Within r2SCAN, Sr2LaGaO5 (No. 69) is found to have an elastic shear modulus of 60.0 GPa, a tensile modulus of 152 GPa, a Poisson's ratio of 0.26, a theoretical density of 5.84 g/cm^3, a bulk modulus B of 106 GPa and a universal anisotropic index of 0.12.